Na3AgH4O4 (Cm, No. 8), uniaxial strain ∥ [010]: -2.25%, transverse dimensions constant by DFT (PBEsol) → avg. NN distance r_NN 1.425 Å, shortest Ag–neighbor distance in the first coordination shell 2.385 Å, maximum first-shell Ag–neighbour separation r_max 2.588 Å
Zr2TiNiSi4 (Pm, No. 6), under biaxial strain of -3% in the (010) plane, other dimensions fixed by DFT (PBEsol) → avg. NN distance r_NN 2.394 Å, shortest Ti–neighbor distance in the first coordination shell 2.480 Å, maximum first-shell Ti–neighbour separation r_max 2.725 Å
In5NAs4 (R3m, No. 160), shear strain of +2.25% between the [0001] and [1-100] directions by DFT (r2SCAN) → avg. NN distance r_NN 2.494 Å, shortest In–neighbor distance in the first coordination shell 2.164 Å, maximum first-shell In–neighbour separation r_max 2.643 Å
ZnZrO2Se (P4/mmm), on the lattice of CdZrO2Se by DFT (PBEsol) → avg. NN distance r_NN 2.334 Å, average Zn-site bond length (4 nearest neighbors) 2.840 Å
Ba3ICl5, isolated sheet, same cell size and shape as Pb3ICl5 by DFT (PBEsol) → avg. NN distance r_NN 3.011 Å, thickness t measured between outermost atomic centres 3.832 Å, average Ba-site bond length (6 nearest neighbors) 3.035 Å
NiCoSi4 (R-3m, No. 166), same cell size and shape as RuCoSi4 by DFT (PBE) → avg. NN distance r_NN 2.378 Å, average Ni-site bond length (8 nearest neighbors) 2.431 Å
Nb6AlSb (Pm-3), on the lattice of Nb6AlAs by DFT (PBEsol) → avg. NN distance r_NN 2.591 Å, average Sb-site bond length (12 nearest neighbors) 2.868 Å
WTi3Si4 (Pm), +1% uniaxial strain along [100], other dimensions held by DFT (PBEsol) → avg. NN distance r_NN 2.468 Å, shortest Si–neighbor distance in the first coordination shell 2.394 Å, maximum first-shell Si–neighbour separation r_max 2.733 Å
ZrSnSe4, isolated sheet by DFT (PBE) → avg. NN distance r_NN 2.712 Å, thickness t measured between outermost atomic centres 3.201 Å, unit cell dimension a 3.783 Å, lattice constant b 6.766 Å, average Zr-site bond length (6 nearest neighbors) 2.715 Å
GaAlB3N5 (R3m, No. 160), under biaxial strain of +1.5% in the (11-20) plane, other dimensions fixed by DFT (PBEsol) → avg. NN distance r_NN 1.639 Å, shortest Ga–neighbor distance in the first coordination shell 1.844 Å, maximum first-shell Ga–neighbour separation r_max 1.922 Å
Ni4Zn (R-3m, No. 166), uniaxial strain ∥ [0001]: -2.4%, transverse dimensions constant by DFT (PBE) → avg. NN distance r_NN 2.459 Å, shortest Zn–neighbor distance in the first coordination shell 2.502 Å, maximum first-shell Zn–neighbour separation r_max 2.537 Å
LaIrGe3 (I4mm, No. 107), same cell size and shape as LaIrSi3 by DFT (PBE) → avg. NN distance r_NN 2.539 Å, d_avg (Ge site to first-shell neighbours) 2.535 Å
Pd2SeTe (P-6m2, No. 187), under biaxial strain of +2% in the (0001) plane, other dimensions fixed by DFT (PBE) → avg. NN distance r_NN 2.783 Å, shortest Pd–neighbor distance in the first coordination shell 2.778 Å, maximum first-shell Pd–neighbour separation r_max 2.896 Å
CuPt-ordered GaAlAs2 (R3m), +3% uniaxial strain along [0001], other dimensions held by DFT (PBE) → avg. NN distance r_NN 2.507 Å, shortest As–neighbor distance in the first coordination shell 2.501 Å, maximum first-shell As–neighbour separation r_max 2.551 Å
Zn3PAs (Pmm2, No. 25), same cell size and shape as Zn3PSb by DFT (PBEsol) → avg. NN distance r_NN 2.520 Å, average As-site bond length (6 nearest neighbors) 2.608 Å
zinc-blende cadmium telluride (F-43m, No. 216), uniaxial strain ∥ [111]: +1%, transverse dimensions constant by DFT (PBEsol) → avg. NN distance r_NN 2.820 Å, shortest Te–neighbor distance in the first coordination shell 2.820 Å, maximum first-shell Te–neighbour separation r_max 2.825 Å
Ti2PtAu (P4/mmm, No. 123), same cell size and shape as Ti2PtCu by DFT (PBEsol) → avg. NN distance r_NN 2.656 Å, average Au-site bond length (14 nearest neighbors) 2.870 Å
Cs3BiSbBr9 (P3m1, No. 156), shear strain of +1.12% between the [11-20] and [1-100] directions by DFT (PBEsol) → avg. NN distance r_NN 3.002 Å, shortest Sb–neighbor distance in the first coordination shell 2.653 Å, maximum first-shell Sb–neighbour separation r_max 2.925 Å
LaCr2BO6 (R32, No. 155), shear strain of +0.75% between the [1-100] and [0001] directions by DFT (PBE) → avg. NN distance r_NN 1.746 Å, shortest B–neighbor distance in the first coordination shell 1.445 Å, maximum first-shell B–neighbour separation r_max 1.447 Å
SiGe7 (Amm2, No. 38), shear strain of +1.2% between the [100] and [010] directions by DFT (PBE) → avg. NN distance r_NN 2.459 Å, shortest Ge–neighbor distance in the first coordination shell 2.440 Å, maximum first-shell Ge–neighbour separation r_max 2.498 Å
lithium zinc niobate (LiZnNbO4) (P4_322, No. 95), same cell size and shape as LiMnNbO4 by DFT (PBE) → avg. NN distance r_NN 1.944 Å, average Zn-site bond length (6 nearest neighbors) 2.151 Å
Sn3Ge (P-4m2), -2.4% biaxial strain in the (001) plane, other dimensions held by DFT (PBE) → avg. NN distance r_NN 2.715 Å, shortest Sn–neighbor distance in the first coordination shell 2.684 Å, maximum first-shell Sn–neighbour separation r_max 2.807 Å
Co8Si3Ge (Pm), +1.5% biaxial strain in the (001) plane, other dimensions held by DFT (PBE) → avg. NN distance r_NN 2.340 Å, shortest Ge–neighbor distance in the first coordination shell 2.357 Å, maximum first-shell Ge–neighbour separation r_max 2.658 Å
MoTaS2Se2 (P-6m2, No. 187), shear strain of +4.5% between the [11-20] and [1-100] directions by PBE+D3(BJ) → avg. NN distance r_NN 2.480 Å, shortest Mo–neighbor distance in the first coordination shell 2.513 Å, maximum first-shell Mo–neighbour separation r_max 2.545 Å
Al3NPAs (P3m1, No. 156), under biaxial strain of +2% in the (0001) plane, other dimensions fixed by DFT (PBEsol) → avg. NN distance r_NN 2.175 Å, shortest As–neighbor distance in the first coordination shell 2.387 Å, maximum first-shell As–neighbour separation r_max 2.456 Å
TiMoCu4 (F-43m, No. 216), same cell size and shape as TiMoCo4 by DFT (PBEsol) → avg. NN distance r_NN 2.442 Å, average Cu-site bond length (6 nearest neighbors) 2.310 Å
TaHfWC3 (I4mm, No. 107), same cell size and shape as TaNbWC3 by DFT (PBE) → avg. NN distance r_NN 2.205 Å, average Hf-site bond length (6 nearest neighbors) 2.236 Å
GaAl2P3 (Imm2, No. 44), same cell size and shape as GaAl2As3 by DFT (PBEsol) → avg. NN distance r_NN 2.457 Å, average P-site bond length (4 nearest neighbors) 2.458 Å
Sn2STe (P4/mmm, No. 123), same cell size and shape as Pb2STe by DFT (PBE) → avg. NN distance r_NN 3.158 Å, average Sn-site bond length (6 nearest neighbors) 3.163 Å
AgF (Pm-3m), +2% biaxial strain in the (001) plane, other dimensions held by DFT (PBEsol) → avg. NN distance r_NN 2.591 Å, shortest F–neighbor distance in the first coordination shell 2.591 Å, maximum first-shell F–neighbour separation r_max 2.591 Å
Sn4S2SeTe (Cmmm, No. 65), same cell size and shape as Pb4S2SeTe by DFT (PBEsol) → avg. NN distance r_NN 3.013 Å, average Sn-site bond length (6 nearest neighbors) 3.046 Å
LaPd2P2 (I4/mmm, No. 139), under biaxial strain of +3.6% in the (001) plane, other dimensions fixed by DFT (PBEsol) → avg. NN distance r_NN 2.586 Å, shortest Pd–neighbor distance in the first coordination shell 2.523 Å, maximum first-shell Pd–neighbour separation r_max 2.523 Å